Simulation summary

Q: What does r²SCAN+rVV10 give for the reaction Sn-O + H2 → Sn-H + H-O of one molecule with one Sn-O bond in glassy ZnSnO3 (at one 2.09 Å bond picked as typical, with the attacked Sn bonded to 6 O, and the leaving O to 2 Sn and 1 Zn at angles of 98° and 108° to the bond, before the molecule comes) (remark: a learned potential made the glass)?
A: The Bader charge of the attacked Sn is 2.55 e and the Bader charge of the leaving O is -1.29 e.

Q: What does r²SCAN+rVV10 give for the reaction Sn-O + H2O → Sn-OH + H-O of one molecule with one Sn-O bond in amorphous SnO2 (at one 2.22 Å bond picked as typical, with the attacked Sn bonded to 7 O, and the leaving O to 3 Sn at angles of 113° and 139° to the bond, in the product) (remark: a learned potential made the glass; other bonds change too; the attacked bond doesn't fully break)?
A: The Bader charge of the attacked Sn is 2.60 e, the Bader charge of the leaving O is -1.29 e, the Bader charge of the molecule's O is -1.30 e and the Bader charge of the transferred H is 0.62 e.